When delta-MoN (space group P63mc, hexagonal) is calculated with SOGGA, the density of states within about 0.4 eV of the Fermi level is 0.394 states/eV per atom. We ran SCAN+rVV10 on CsRb2IrO4 (space group I-4m2, tetragonal) and found that its mean electron mass is 1.33 m_e. We ran r²SCAN on CdHfNbC (space group P2/m, monoclinic) and found that its volume is 17 Å³/atom. When Ni7Li3 (space group C2/m) is calculated with MACE-MPA-0 (machine-learned potential) (remark: without LO-TO splitting), the top optical phonon is 476 cm-1. When ordered Cd0.5Hg0.5S (space group Pna21, orthorhombic) (biaxial ε_∥ = -1.5%, (001) plane) is calculated with PET-OMat-S (machine-learned potential), the volume is 26 Å³/atom. We ran PET-OMat-S (machine-learned potential) on CoPt2Ni8 (space group C2/m, monoclinic) (biaxial ε_∥ = +0.5%, (010) plane) and found that its volume is 12 Å³/atom. When Zn3Al2O6 (space group R3m) is calculated with rigid-ion Morse (force field) (remark: without LO-TO splitting), the top optical phonon is 816 cm-1. When CuMoO4 (space group Cmcm, orthorhombic) is calculated with HSE03, the largest spin moment on one atom is 0.766 μB.